{"formula": "an O vacancy near the interface of amorphous SiO2 on monolayer MoS2", "case": "3.2 Å into the amorphous SiO2 from interface 2, at a site bonded to 2 Si, Fermi level at the VBM of monolayer MoS2, against O2 molecules", "xc": "HSE06+D3(BJ)", "remark": "one site in one model; not converged with the cell's size; not checked against measurements", "formation energy (charge +2) [eV]": 6.95}
{"formula": "hydrogen adatom on CO-precovered rhodium (211) (9.4 × 10¹⁴ CO per cm²)", "case": "1.07 nm² surface supercell", "xc": "r2SCAN+rVV10//rev-vdW-DF2", "remark": "the same calculation in rev-vdW-DF2 missed its lab check on clean surfaces; the slab's lower magnetic state isn't used", "formation energy (against H2(g)) [eV]": -0.41, "change in adsorption energy from the clean surface (positive if weaker) [eV]": 0.27}